perovskite-type SrTiO₃/BaZrO₃ superlattice with (001) interfaces, 1/1 periodicity in cation planes, stress-free cell of Pc symmetry / r2SCAN+rVV10 (remark: not checked against measurements) / mean Sr–X distance (X = bonded atom): 2.765 Å / minimum Sr bond distance d_min: 2.603 Å / ECN of Sr: 10.3 / max. Sr displacement from ideal site: 0.16 Å / mean Ba–X distance (X = bonded atom): 2.850 Å / minimum Ba bond distance d_min: 2.709 Å
SrTiO₃ (perovskite, 8 f.u. cell, 1 Zr in place of Ti), stress-free, space group R3 / r2SCAN+rVV10 (remark: not checked against measurements) / mean Sr–X distance (X = bonded atom): 2.728 Å / minimum Sr bond distance d_min: 2.552 Å / ECN of Sr: 10.8 / max. Sr displacement from ideal site: 0.12 Å / mean Ti–X distance (X = bonded atom): 1.948 Å / minimum Ti bond distance d_min: 1.878 Å